[AM05] SiGe in P-6m2: lowest zone-center optical phonon frequency (negative if imaginary) = 69.73 cm⁻¹
[SevenNet-0 (machine-learned potential)] sodium scandium tetrafluoride in R-3m, #166: lowest zone-center optical phonon frequency (negative if imaginary) = 121.8 cm⁻¹
[DFT-PBE] Al2PAs in P3m1: lowest zone-center optical phonon frequency (negative if imaginary) = 87.57 cm⁻¹, average electronic part of the relative permittivity = 8.813, orientationally averaged refractive index in the long-wavelength limit = 2.969
[DFT-PBEsol] ordered Sc₀.₅Al₀.₅N in P3m1, #156: lowest zone-center optical phonon frequency (negative if imaginary) = 207.2 cm⁻¹, average electronic part of the relative permittivity = 5.936
[PET-MAD-S 1.6 (machine-learned potential)] HgZnS2 in P3m1, -0.8% uniaxial strain along [0001]: lowest zone-center optical phonon frequency (negative if imaginary) = 38.08 cm⁻¹
[DFT-PBEsol] gallium nitride, 2D sheet: lowest zone-center optical phonon frequency (negative if imaginary) = 258.3 cm⁻¹
[PET-OMat-S+D3(BJ) (machine-learned potential)] B1 yttrium nitride, uniaxial strain ∥ [110]: +1.6%, transverse dimensions constant: lowest zone-center optical phonon frequency (negative if imaginary) = 156.7 cm⁻¹
[PET-OMAD-S (machine-learned potential)] Mo2Si5C7 in R3m: lowest zone-center optical phonon frequency (negative if imaginary) = 62.82 cm⁻¹
[DFT-PBEsol] HfSiTe, sheet: lowest zone-center optical phonon frequency (negative if imaginary) = 59.68 cm⁻¹
[SevenNet-l3i5+D3(BJ) (machine-learned potential)] HfMgO₆Sc₂ in Imm2, #44: lowest zone-center optical phonon frequency (negative if imaginary) = -145.7 cm⁻¹
[SevenNet-0 (machine-learned potential)] CsTlI3 in Pm-3m: lowest zone-center optical phonon frequency (negative if imaginary) = -30.42 cm⁻¹
[DFT-PBE] Al₂As₃Ga in I-4m2, #119, ε_biax = +2% in the (001) plane, all other strains zero: lowest zone-center optical phonon frequency (negative if imaginary) = 81.09 cm⁻¹
[PET-OMAD-S (machine-learned potential)] LaOPZn in P4/nmm, #129: lowest zone-center optical phonon frequency (negative if imaginary) = 43.56 cm⁻¹
[Stillinger-Weber (force field)] ordered CdTe₀.₂₅S₀.₇₅ in P-43m, #215, under uniaxial strain of +1.6% in the [111] direction: lowest zone-center optical phonon frequency (negative if imaginary) = 102.0 cm⁻¹
[MACE-MPA-0 (machine-learned potential)] Al₂Co in P-3m1, #164: lowest zone-center optical phonon frequency (negative if imaginary) = 157.0 cm⁻¹
[DFT-PBEsol] rhombohedral antimony, (0001)-plane biaxial strain: +2.4%: lowest zone-center optical phonon frequency (negative if imaginary) = 64.70 cm⁻¹
[MACE-MPA-0+D3(BJ) (machine-learned potential)] rutile tin dioxide in P4₂/mnm, #136, +1.5% shear deformation between [100] and [001]: lowest zone-center optical phonon frequency (negative if imaginary) = 99.09 cm⁻¹
[DFT (LDA)] Ge2Ga2Te5 in P-3m1: lowest zone-center optical phonon frequency (negative if imaginary) = -46.59 cm⁻¹
[DFT (LDA)] galena (PbS) in Fm-3m, +0.75% uniaxial strain along [001]: lowest zone-center optical phonon frequency (negative if imaginary) = 67.64 cm⁻¹
[DFT-PBE] titanium orthosilicate in Cmmm, #65, (010)-plane biaxial strain: +1.6% (remark: doubtful): lowest zone-center optical phonon frequency (negative if imaginary) = -137.6 cm⁻¹
[DFT-r2SCAN] Ga5AlN6 in P3m1, -3.6% biaxial strain in the (10-10) plane: lowest zone-center optical phonon frequency (negative if imaginary) = 78.55 cm⁻¹, average electronic part of the relative permittivity = 5.052, orientationally averaged refractive index in the long-wavelength limit = 2.248
[PET-OMat-S (machine-learned potential)] CoCu in Pmm2, #25: lowest zone-center optical phonon frequency (negative if imaginary) = 82.19 cm⁻¹
[DFT-PBE] S₂TeZn₃ in I-4m2, #119, (001)-plane biaxial strain: -4.5%: lowest zone-center optical phonon frequency (negative if imaginary) = 55.60 cm⁻¹
[Stillinger-Weber (force field)] ordered HgS₀.₆Se₀.₂Te₀.₂ in Imm2, #44: lowest zone-center optical phonon frequency (negative if imaginary) = 35.94 cm⁻¹
[PET-OMat-S (machine-learned potential)] Al₂Mo in I4/mmm, #139: lowest zone-center optical phonon frequency (negative if imaginary) = 242.0 cm⁻¹
[DFT-PBEsol] SrHfP2 in R-3m, at 1.5 GPa: lowest zone-center optical phonon frequency (negative if imaginary) = 112.0 cm⁻¹
[SevenNet-l3i5 (machine-learned potential)] Cu2AlGaO4 in P-3m1: lowest zone-center optical phonon frequency (negative if imaginary) = 61.02 cm⁻¹
[DFT-PBEsol] alpha-titanium: lowest zone-center optical phonon frequency (negative if imaginary) = 127.1 cm⁻¹
[DFT (LDA)] CoAl3 in P4/mmm: lowest zone-center optical phonon frequency (negative if imaginary) = 94.67 cm⁻¹
[PET-OMAD-S (machine-learned potential)] AsCd₂H in P4/mmm, #123: lowest zone-center optical phonon frequency (negative if imaginary) = 20.16 cm⁻¹
[PET-OMAD-S (machine-learned potential)] AlNi₂W in Fm-3m, #225, under 4 GPa: lowest zone-center optical phonon frequency (negative if imaginary) = 147.6 cm⁻¹
[DFT-PBE] Au₃NaO₂ in P-3m1, #164: lowest zone-center optical phonon frequency (negative if imaginary) = -70.88 cm⁻¹, average electronic part of the relative permittivity = 5.663, orientationally averaged refractive index in the long-wavelength limit = 2.380